Computed values

* Y3FeC (space group Cmcm): GGA-PBEsol B$_{0}$ 66 GPa
* Sc5Ir2Bi (space group I4/mcm): r2SCAN meta-GGA B$_{0}$ 64 GPa